{"compound": "In2C3Te3", "space_group": "P3m1", "system": "(0001) surface", "method": "r²SCAN+rVV10", "surface energy [J/m2]": 0.1}
{"compound": "SnAs2(010) slab", "space_group": "Pnnm", "method": "r²SCAN", "surface energy [J/m2]": 0.3}
{"compound": "Nb6IrSi(112) slab", "space_group": "Pmna", "method": "r²SCAN", "surface energy [J/m2]": 2.6}
{"compound": "ordered In0.125Ga0.875N(010) slab", "space_group": "Cm", "method": "r²SCAN", "surface energy [J/m2]": 2.3}